DFT results

scheelite calcium tungsten oxide
functional: DFT (r2SCAN)
hole mass in the heaviest direction: 18.61 mₑ
holes' distance to the next band at their edge: 0.00 eV
electrons' least distance to the next band, among the states near their edge: 0.16 eV
holes' least distance to the next band, among the states near their edge: 0.00 eV